First-principles data

r2SCAN+rVV10 run on Ba₆AgSe₂I₃ (C2/m) finished: principal EFG component V_zz at the Ag site = -0.46 ×10²¹ V/m², Ag quadrupolar asymmetry parameter η_Q = 0.13, principal EFG component V_zz at the Se site = 2.11 ×10²¹ V/m², Se quadrupolar asymmetry parameter η_Q = 0.01
r2SCAN+rVV10 run on C₂₂H₃₆CoN₆O₁₂ (P-1) finished: average Bader volume of N = 12.2 Å3, average Bader volume of H = 5.3 Å3, average Bader volume of Co = 9.7 Å3, average Bader volume of C = 7.5 Å3, average Bader volume of O = 16.9 Å3